Computed values

Si (Fd-3m), shear displacement of 1/2[1-10] across the (111) slip plane, shuffle set, 2% biaxial compressive strain in the slip plane by r2SCAN meta-GGA → modulus of the Burgers vector for this slip 3.773 Å
gas-phase reaction NHBr2 → NBr2 + H by PBE0-D3(BJ) → d_reactant(N-H), leaving ligand 1.019 Å, total Wiberg-Mayer bond order to the dissociating ligand 0.87, compliance-based force constant of the bond that breaks 674 N/m, atoms-in-molecules (AIM) charge on the leaving ligand in the reactant 0.41 e, vertical electronic dissociation energy (unrelaxed fragments) 361 kJ/mol